Calculated properties

According to r²SCAN, Ta-for-Co substitution at the Σ11 (113)[1$\bar{1}$0] symmetric tilt grain boundary in cubic fluorite-type CoSi$_2$ (substituting for Co 0.9 Å from the boundary plane, one solute atom per 0.94 nm²) (remark: not checked against measurements; the solute relaxes over 1 Å off that site) has a segregation energy relative to a substitutional site in bulk CoSi$_2$ (negative = favorable segregation) of -0.12 eV.